Calculated properties

Compound	Case	Functional	Remark	Isotropic average Tr(A)/3 of the ⁶⁹Ga hyperfine tensor [MHz]	Smallest-magnitude ⁶⁹Ga A-tensor principal value [MHz]	Intermediate-magnitude principal component of the gallium-69 hyperfine interaction [MHz]	Gallium-69 principal hyperfine parameter A of largest magnitude [MHz]
amorphous oxide of Ga and Zn in the atomic ratio 5:1	Ga atom (neighbours O at 1.82, 1.83 and 1.84 Å; nearest metal Ga at 2.80 Å; 1.68 Å from the defect) at an O vacancy with one H 2.5 Å away (charge 0; as H on metal; the missing O was bonded to 2 Ga and 1 Zn; the metals nearest to the vacant site are Ga at 1.7 Å, Ga at 1.8 Å, Zn at 2.4 Å, Ga at 2.9 Å and Ga at 3.1 Å)	r2SCAN meta-GGA	not checked against measurements; a learned potential made the glass; this method's Ga and In couplings were 30 to 70% too small in two measured radicals; the isotropic part lacks core polarization; this form is never the stable one in HSE06	520	466	472	623
Ga2O3 with an amorphous structure	Ga atom (neighbours O at 1.84, 1.86, 1.86, 1.94 and 2.10 Å; nearest metal Ga at 2.87 Å; 4.7 Å from the defect) at an O vacancy with one H 2.9 Å away (charge 0; as H on metal; the missing O was bonded to 3 Ga; the metals nearest to the vacant site are Ga at 1.4 Å, Ga at 1.8 Å, Ga at 2.6 Å, Ga at 3.4 Å and Ga at 3.5 Å)	r2SCAN meta-GGA	not checked against measurements; a learned potential made the glass; this method's Ga and In couplings were 30 to 70% too small in two measured radicals; the isotropic part lacks core polarization; this form is never the stable one in HSE06	63.4	60.5	60.6	69.0
amorphous mixed oxide of indium, gallium and zinc in the atomic proportions 1:4:1	Ga atom (neighbours O at 1.84, 1.85, 1.87 and 1.91 Å; nearest metal Ga at 3.09 Å; 3.48 Å from the defect) at an O vacancy with one H 4.3 Å away (charge 0; as H on metal; the missing O was bonded to 3 Ga; the metals nearest to the vacant site are Ga at 1.7 Å, Zn at 2.0 Å, In at 2.1 Å, Ga at 3.1 Å and Zn at 3.4 Å)	LAK on r²SCAN geometries	not checked against measurements; a learned potential made the glass; the isotropic part lacks core polarization; this form is never the stable one in HSE06	30.8	28.5	28.8	35.2